Simulation summary

formula & symmetry & case & method & remark & result \\
\hline
In$_5$GaP$_6$ & P3m1, trigonal & +2% biaxial strain in the (0001) plane, other dimensions held & PET-OMat-S (machine-learned potential) & - & E(ε) − E(0) 8.882 meV atom⁻¹; ⟨σ$_∥$⟩ (tension positive) 2.659 GPa \\
MnAu$_8$Cu$_2$ & C2/m, monoclinic & +0.75% biaxial strain in the (100) plane & PET-OMat-S (machine-learned potential) & - & E(ε) − E(0) 0.457 meV atom⁻¹; ⟨σ$_∥$⟩ (tension positive) 0.587 GPa \\
Mg$_2$PbZnTe$_4$ & Pm, monoclinic & - & DFT-HSE06 & - & cell volume per atom 34.2 Å3/atom \\
CdSn$_5$Te$_6$ & C2/m, monoclinic & +3% biaxial strain in the (001) plane, other dimensions held & MACE-MPA-0 (machine-learned potential) & - & E(ε) − E(0) 14.93 meV atom⁻¹; ⟨σ$_∥$⟩ (tension positive) 2.379 GPa \\
La$_2$Ni$_2$O$_7$ & Fd-3m, cubic & - & PET-OMAD-S (machine-learned potential) & - & bulk elastic modulus 139 GPa \\
Sc$_4$N$_2$Se$_3$ & C2/m, monoclinic & - & DFT-HSE06 & - & ΔH$_f$ -1.96 eV atom⁻¹ \\
PbSnTe2 & P-1 & - & rev-vdW-DF2 & - & calculated smallest direct gap 0.545 eV \\
ZrTaNbWS$_8$ & Cm, monoclinic & - & optB88-vdW & doubtful: it includes the strain energy of another functional's geometry & ΔH$_f$ -1.30 eV atom⁻¹ \\